With DFT-r2SCAN, we obtain for monoclinic AsCs8I2P in C2/m a mean bond length at the As site for 8-fold coordination of 3.681 Å and a mean bond length at the P site for 8-fold coordination of 3.632 Å.